amorphous InGaZnO4 of low density (4.75 g/cm³), Zn atom (bonded to 4 O at 1.91 to 2.09 Å), defect-free, quenched sample 7 / LAK on r2SCAN geometries (remark: such values missed their lab check; a learned potential made the glass; the sign means little, as η is near 1) / ⁶⁷Zn C_Q: 24.7 MHz
amorphous In-Ga-Zn oxide (In:Ga:Zn = 3:2:1), Zn atom (bonded to 4 O; 1.68 Å from the defect) at an O vacancy (charge 0; the missing O was bonded to 2 In, 1 Ga and 1 Zn; nearest metals Zn at 1.7 Å, Ga at 1.7 Å, In at 2.6 Å, In at 3.0 Å and In at 3.7 Å) / r2SCAN (remark: such values missed their lab check; a learned potential made the glass; the sign means little, as η is near 1) / ⁶⁷Zn C_Q: -12.0 MHz / quadrupolar asymmetry: 1